Within PBE+D3(BJ), Pt3Se2Te4 (space group Cm) is found to have a formation energy from the elements of -0.4 eV/atom.

Na2Ba6BiAsO12 (space group R-3) was studied in LDA, where its electron effective mass equals 0.62 m_0.